First-principles data

Task: estimate the PET-MAD-S 1.6 (machine-learned potential) result for hexagonal Mg3RhAl3Si2 [P-62m].
Answer: C44 55.39 GPa, Hill-averaged Poisson ratio 0.277, polycrystalline longitudinal sound velocity 6.471 km s⁻¹, transverse elastic wave velocity in the polycrystal 3.595 km s⁻¹ and Debye temperature derived from elastic moduli 464.8 K